Computed values

According to PBEsol, Ca2ScPd4Ge3 (space group P-4m2) (remark: without LO-TO splitting) has an ω_max(Γ) of 254 cm-1.
At the PET-OMAD-S (machine-learned potential) level, In2AlPSb2 (space group F222) (remark: without LO-TO splitting) shows an ω_max(Γ) of 259 cm-1.
At the vdW-DF-C09 level, monoclinic carbon tetrafluoride (CF4) (space group C2/c) (P = 8 GPa) (remark: without LO-TO splitting) shows an ω_max(Γ) of 1284 cm-1.
At the PBEsol level, monoclinic Cd2Sn3O8 (space group C2/m) (remark: without LO-TO splitting) shows an ω_max(Γ) of 636 cm-1.